DFT results

- Rb2Zn3O4 (C2/c): r²SCAN electrons per atom (filled shells, Rb 4p) 5.9, band centre from the valence band top (filled shells, Rb 4p) -10.44 eV, electrons per atom (filled shells, Zn 3d) 9.9, band centre from the valence band top (filled shells, Zn 3d) -4.84 eV, electrons per atom (filled shells, O 2p) 5.4, band centre from the valence band top (filled shells, O 2p) -2.27 eV
- Ca2Ni2Ir (C2/c): r²SCAN electrons per atom (filled shells, Ni 3d) 9.0, band centre from the Fermi level (filled shells, Ni 3d) -1.72 eV, electrons per atom (filled shells, Ir 5d) 8.4, band centre from the Fermi level (filled shells, Ir 5d) -2.73 eV
- C13H23N3O3 (P1): r2SCAN+rVV10 electrons per atom (filled shells, C 2p) 2.8, band centre from the valence band top (filled shells, C 2p) -4.68 eV, electrons per atom (filled shells, H 1s) 0.7, band centre from the valence band top (filled shells, H 1s) -4.97 eV, electrons per atom (filled shells, O 2p) 4.7, band centre from the valence band top (filled shells, O 2p) -2.64 eV
- Cr1 Pd5 Sb1 (#123): r²SCAN electrons per atom (filled shells, Sb 5p) 3.2, band centre from the Fermi level (filled shells, Sb 5p) -4.34 eV
- Be1 F6 Gd1 Rb1 (#11): r²SCAN electrons per atom (filled shells, F 2p) 5.6, band centre from the valence band top (filled shells, F 2p) -1.53 eV
- As2 Sc3 Te1 (#194): r²SCAN electrons per atom (filled shells, Sc 3d) 1.8, band centre from the Fermi level (filled shells, Sc 3d) -2.92 eV, electrons per atom (filled shells, As 4s) 1.6, band centre from the Fermi level (filled shells, As 4s) -11.33 eV, electrons per atom (filled shells, As 4p) 4.1, band centre from the Fermi level (filled shells, As 4p) -3.25 eV
- Rb2Li2SnO4 (C2/m): r²SCAN electrons per atom (filled shells, O 2p) 5.2, band centre from the valence band top (filled shells, O 2p) -1.38 eV
- La2Zn2Ge3 (Cmcm): r²SCAN electrons per atom (filled shells, La 5d) 2.3, band centre from the Fermi level (filled shells, La 5d) -2.62 eV, electrons per atom (filled shells, La 4f) 0.2, band centre from the Fermi level (filled shells, La 4f) -1.68 eV, electrons per atom (filled shells, Zn 3d) 9.9, band centre from the Fermi level (filled shells, Zn 3d) -7.96 eV
- Al1 Au3 V12 (#47): r²SCAN electrons per atom (filled shells, V 3d) 4.0, band centre from the Fermi level (filled shells, V 3d) -1.47 eV, electrons per atom (filled shells, Au 5d) 9.4, band centre from the Fermi level (filled shells, Au 5d) -5.94 eV, electrons per atom (filled shells, Al 3p) 2.7, band centre from the Fermi level (filled shells, Al 3p) -2.75 eV
- Au3 La1 O12 Sc4 (#204): r²SCAN electrons per atom (filled shells, La 5d) 1.1, band centre from the valence band top (filled shells, La 5d) -2.51 eV, electrons per atom (filled shells, La 4f) 0.2, band centre from the valence band top (filled shells, La 4f) -1.56 eV, electrons per atom (filled shells, Au 5d) 8.8, band centre from the valence band top (filled shells, Au 5d) -3.38 eV
- K4 S8 U3 Y1 (#166): r2SCAN+rVV10 electrons per atom (filled shells, S 3p) 4.8, band centre from the Fermi level (filled shells, S 3p) -3.96 eV
- F2 O1 Pd2 (#141): r²SCAN electrons per atom (filled shells, Pd 4d) 8.5, band centre from the valence band top (filled shells, Pd 4d) -1.60 eV, electrons per atom (filled shells, O 2p) 4.8, band centre from the valence band top (filled shells, O 2p) -5.21 eV, electrons per atom (filled shells, F 2p) 5.6, band centre from the valence band top (filled shells, F 2p) -4.52 eV